Calculated properties

According to r²SCAN, Cu substituting for Si at the coincidence interface of Si-terminated CoSi2(111) with Si-terminated 3C-SiC(111) (substituting for Si 0.5 Å from the interface plane, one solute atom per 1.10 nm², matched at 9:13 surface cells, rotated by 13.9°, SiC strained by 1.5% and 1.5%) (remark: not checked against measurements; an idealized interface, with no sites tried inside the SiC) has a segregation energy from a substitutional site in bulk CoSi2 (negative if bound) of -0.31 eV.
According to rev-vdW-DF2, the reaction Ir(acac)(CO)2* → Ir(acac)(CO)* + CO* on Ir(211) precovered with 2.2 B per nm² (1.82 nm² cell, acac: acetylacetonate) (remark: this method missed its lab check on clean surfaces' barriers; it binds differently on the clean surface) has an energy of the transition state less that on the clean surface, both relative to the gas of 1.02 eV.
At the LAK on r2SCAN geometries level, an O atom (bonded to 4 In at 2.21 to 2.25 Å) in In2O3 (amorphous) (pristine, quenched model 7) (remark: such values missed their lab check; a learned potential made the glass) shows a quadrupole coupling C_Q of ¹⁷O of 2.19 MHz.
At the PBEsol level, the band of the Si-N stretch of NH2 bonded to Hf and Si (the lower in wavenumber of 2 such; one mode per cell) at the reacting site after the step N-H* + N-Hf(NH2)3* → (N)2Hf(NH2)2* + NH3 (earlier: HfCl4 binds at N-H and loses Cl as HCl, then NH3 replaces the grafted group's Cl with NH2, releasing HCl (three times)) on β-Si3N4(0001) surface terminated with 6.0 NH2 and 6.0 NH per nm² (lateral cell size 1.5 nm²) (remark: the product may have lower forms) shows a mean length of the stretching bonds of 1.785 Å.
At the binary-encounter-Bethe (BEB) theory on G0W0 levels//ωB97X-D3(BJ) level, gaseous YCl2(NMe2) (name: dichloro(dimethylamido)yttrium) (remark: not checked against measurements) shows a peak total electron-impact ionization cross section of 20.1 Å² and an electron energy at the peak of the ionization cross section of 70 eV.
At the optB88-vdW//rev-vdW-DF2 level, the reaction Rh(cod)(Cp)* + O* → Rh(cyclo[CCH2CH2CHCHCH2CH2CH])(Cp)* + OH* on Rh(211) precovered with 7.9 O per nm² (1.78 nm² cell, cod: 1,5-cyclooctadiene) (remark: the same calculation in rev-vdW-DF2 missed its lab check on clean surfaces' barriers; the surface itself rearranges; the layer rearranges into a higher form than its reference, and a lower one may exist; an adsorbate's ring lies on the surface, and has nearly left its metal; the barrier may be too high, as the path starts above the reactants' lowest state) shows an activation barrier from the separately adsorbed reactants of 1.23 eV.
At the dielectric-dependent range-separated hybrid r2SCAN level, the V_S–Ga_Sn defect complex in free-standing 1L 1T-SnS2 (remark: such values missed their lab check) shows a transition level above valence band (+1/0) of 2.32 eV, a transition level below conduction band (+1/0) of 1.26 eV, a transition level relative to the vacuum level (+1/0) of -5.71 eV, a transition level above valence band (0/-1) of 2.69 eV, a transition level below conduction band (0/-1) of 0.90 eV and a transition level relative to the vacuum level (0/-1) of -5.34 eV.
According to rev-vdW-DF2, 4L WS2 in the AbA/CaC/AbA/BcB stacking sequence (stacking listed bottom to top, anions in uppercase) (remark: not checked against measurements; this method probably binds layers somewhat too strongly) has an interlayer binding energy (per interface) of 22.50 meV/Å².
According to r2SCAN+rVV10, Sr/Hf co-doped rocksalt AlN with 8.33% Sr and 8.33% Hf on the cation sites (zero stress, one Al40Sr4Hf4N48 special quasirandom structure (SQS)) has an effective coordination number of N of 5.1 and a mean bond length of N of 2.051 Å.
According to r²SCAN, P substituting for Co at the coincidence interface of Si-terminated CoSi2(111) with N-terminated wurtzite AlN(000-1) (areal solute density 1/1.10 nm⁻², commensurate 9:13 surface cells, θ = 13.9°, ε(AlN) = 0.7%, 0.7%) (remark: this method missed its lab check; an idealized interface, with no sites tried inside the AlN; the conductor would break within itself first) has a Rice-Wang change in the work of separation per solute atom (negative if embrittling) (solute on the CoSi2 fracture surface) of -1.44 eV and a change in the work of separation per area (solute on the CoSi2 fracture surface) of -0.21 J/m².
According to PBEsol on HSE06 geometries, the Al–Al complex (Al_La–Al_La) in hexagonal La2O3 (charge +1, spin 1/2, about C1 symmetry, nucleus: Al with 4 O at 1.77 to 1.85 Å and 1 Al at 2.65 Å, part of the defect, 3.35 Å from the atom with the most spin) has a quadrupole coupling eQVzz/h of ²⁷Al of 11.3 MHz and a net spin on the atom (in its Voronoi cell) of -0.002 electrons.
According to r2SCAN+rVV10, the etch step (*Si)2(*SiF)SiF → the surface without it + SiF2(g) (SiF2 leaving, with its neighbour's F; biaxially strained by -2%) on Si(100)-(2×1), with one F on each dimer atom (1.14 nm² cell) (remark: this method missed its lab check on desorption; for the first to leave a perfect terrace) has a reaction energy (to the separated products) of 4.51 eV.
At the r2SCAN molecular dynamics level, one impact of a neutral 50 eV Ar atom on fluorinated monoclinic HfO2(-111), with 18.3 F per nm², after 4.6 exchanges per nm² of O for 2 F (incident along the normal, aimed at a point 0.1 Å from the highest Hf atom, on a line that passes 1.35 Å from F 1.2 Å above the top and 1.67 Å from F 1.0 Å above the top, slab at 0 K, depths below the host's highest atom, negative above it) (remark: one trajectory, not a mean) shows a gain in potential energy (at 28.7 fs) of 10.78 eV, a gain in potential energy (at 36 fs) of 8.02 eV, a gain in potential energy (at 43.1 fs) of 10.82 eV, a gain in potential energy (at 50.1 fs) of 11.92 eV, a gain in potential energy (at 90.5 fs) of 13.87 eV and a gain in potential energy (at 299.6 fs) of 15.61 eV.
According to r²SCAN, wurtzite Zn0.67Mg0.33O doped with In (4.17% of cation sites), charge-compensated by cation vacancies (2.08% of cation sites) (single-domain, fully relaxed Zn29Mg16In2O48 supercell, one special quasi-random structure) (remark: not checked against measurements; functionals disagree widely) has a piezoelectric constant e33 of 1.83 C/m².
According to harmonic transition-state theory on rev-vdW-DF2, Nb(CH3)3Cl2* dissociation to Nb(CH3)2Cl2* and CH3* on the Si-terminated NbSi2(10-12) surface at a precoverage of 5.2 I nm⁻² (simulation cell of 1.53 nm² in the surface plane) (remark: this method missed its lab check on clean surfaces' barriers; the layer rearranges into a higher form than its reference, and a lower one may exist; may be too fast, as any rise to the separated fragments isn't counted) has a log10 of the forward rate constant in s⁻¹ (200 °C) of -16.0, a log10 of the forward rate constant in s⁻¹ (300 °C) of -11.8, a log10 of the forward rate constant in s⁻¹ (400 °C) of -8.9 and a log10 of the reaction probability per collision from the gas (300 °C, if the layer doesn't block it) of -23.2.
At the PBEsol on r2SCAN geometries level, a Ge substitutional on C (Ge_C) in Ti3SiC2 (P63/mmc) (remark: not checked against measurements) shows a solution energy (against bulk Ge and diamond) of 3.75 eV.
According to r²SCAN, substitutional Sr (Sr_C) in diamond (C) (q = +1, spin state 2S = 3) has a displacement of Sr from the lattice site of 0.16 Å.
According to DD-RSH-CAM, a Sn substitutional on Cd (Sn_Cd) in Mg3CdTe4 (P-43m) (atomically ordered alloy) has a zero phonon line (electron capture at charge +1) of 1.76 eV, a relaxation energy (electron capture at charge +1) of 0.45 eV, a mean phonon energy (electron capture at charge +1) of 20 meV, a lower bound on the Huang Rhys factor (electron capture at charge +1) of 22.0, a classical barrier to nonradiative capture (electron capture at charge +1) of 0.95 eV and an emission peak if radiative (electron capture at charge +1) of 1.31 eV.
At the RPBE//rev-vdW-DF2 level, the surface reaction Ru(acac)3(ads) → Ru(acac)2(ads) + acac(ads) on Ru(0001) at an initial Zn coverage of 15.7 nm⁻² (1.59 nm² cell, acac: acetylacetonate) (remark: DFT didn't follow the whole path; it binds differently on the clean surface; the clean surface's value is doubtful) shows an energy of the transition state less that on the clean surface, both relative to the gas of 1.58 eV.
According to r2SCAN on r2SCAN+rVV10 geometries, a freestanding (01-12)-oriented α-Al2O3 (corundum structure, R-3c) film 8 cation layers thick (clean 2×2 slab cell, 1 La replacing Al per 97 Å² cell, dopants one cation layer below the surface, indices w.r.t. the 4.8 × 4.8 × 13.0 Å cell) (remark: not checked against measurements) has a solution energy (taking up hexagonal La2O3 and giving off corundum) of 3.289 eV per La and a change on doping in the vacuum-level step (face near the dopants minus far face) of 0.17 eV.
According to DD-PBE0 on HSE06 geometries, a Ni substitutional on B (Ni_B) in c-BN (charge -1, spin 1, about Cs symmetry, nucleus: N with 3 B at 1.49 to 1.51 Å and 1 Ni at 1.81 Å, 1.81 Å from the atom with the most spin) has an isotropic ¹⁴N hyperfine coupling a of 4.35 MHz, an axial ¹⁴N hyperfine coupling b (A∥ = a + 2b) of 2.91 MHz, a quadrupole coupling eQVzz/h of ¹⁴N of -1.79 MHz and a net spin on the atom (in its Voronoi cell) of 0.091 electrons.
At the RPBE level, pristine bcc Mo (T = 0 K, pulled ⊥ (332), fixed transverse lattice, no shear, minimal cell (no slip possible), σ > 0 in tension) shows a normal stress (at 0% strain) of -0.2 GPa, a normal stress (at 3% strain) of 10.1 GPa, a normal stress (at 6% strain) of 18.0 GPa, a normal stress (at 9% strain) of 23.9 GPa, a normal stress (at 12% strain) of 28.6 GPa and a normal stress (at 15% strain) of 32.2 GPa.
At the ωB97X-D3(BJ) level, SiH2(CH3)2 + AlH3 → SiH3CH3 + AlH2(CH3) (gas-phase ligand exchange) shows a reaction entropy at 298 K and 1 bar of 21.7 J/(mol K) and a zero-point contribution to the reaction enthalpy of 0.7 kJ/mol.
According to HSE06 on r2SCAN geometries, an In atom (bonded to 5 O; 2.51 Å from the defect) at an O vacancy with one H 4.2 Å away (charge +1; as H on metal; the missing O was bonded to 3 In and 1 Zn; the metals nearest to the vacant site are In at 2.0 Å, In at 2.3 Å, In at 2.5 Å, Zn at 2.6 Å and Zn at 2.6 Å) in amorphous indium-zinc oxide (1:1 In:Zn) (remark: such values missed their lab check, which had only other elements; a learned potential made the glass) has a quadrupole coupling C_Q of ¹¹⁵In of 207 MHz.